HSE06 on r2SCAN+rVV10 geometries run on freestanding (001)-oriented monoclinic ZrO2 (P21/c) thin film with a thickness of 6 cation layers, 2 O replaced by NH on each surface per 27 Å² cell (remark: not checked against measurements; sensitive to the arrangement of H) finished: absolute value of the vacuum-level discontinuity across the film = 0.00 eV, shift in bulk-based ionization potential from the bare-slab value (averaged over both surfaces) = -1.80 eV
PBEsol on r2SCAN+rVV10 geometries run on a free-standing (-101) film of 8 cation layers cut from monoclinic (P21/c) HfO2, with 1 × (O replaced by NH) on each face per 35 Å² cell (remark: not checked against measurements; sensitive to the arrangement of H) finished: absolute value of the vacuum-level discontinuity across the film = 0.00 eV
LDA on r2SCAN+rVV10 geometries run on isolated slab of 6 cation layers cleaved from bulk brookite TiO2 parallel to (100), indices for (a, b, c) = (9.2, 5.4, 5.1) Å, 1 NH3(ads) per 28 Å² on each side (remark: not checked against measurements; sensitive to the arrangement of H) finished: absolute value of the vacuum-level discontinuity across the film = 0.00 eV
r2SCAN+rVV10 run on free-standing fluorite (Fm-3m) CeO2(110) slab with 8 cation layers, HF adsorbed on both faces, 2 per 42 Å² on each (remark: not checked against measurements; sensitive to the arrangement of H) finished: absolute value of the vacuum-level discontinuity across the film = 1.90 eV, shift in bulk-based ionization potential from the bare-slab value (averaged over both surfaces) = 2.23 eV
r2SCAN+rVV10 run on Pca2_1 Hf0.5Zr0.5O2 (110) slab in vacuum (8 cation layers), spontaneous polarization along c, Hf and Zr on alternating atomic planes, substitutional NH on O sites at 3 per 37 Å² of each surface (remark: not checked against measurements; sensitive to the arrangement of H) finished: absolute value of the vacuum-level discontinuity across the film = 0.00 eV, shift in bulk-based ionization potential from the bare-slab value (averaged over both surfaces) = 0.01 eV